DFT results

r2SCAN+D3(BJ) predicts that a two-dimensional (2D) nanosheet of Bi2ScSbSe6 (Cm) (1 layer) (remark: doubtful) has a VBM depth below vacuum of 5.89 eV.
r²SCAN gives C on the O site (3-fold site) in orthorhombic ZrCaO3 (1 in 24) a substitution energy E_sub of 9.13 eV.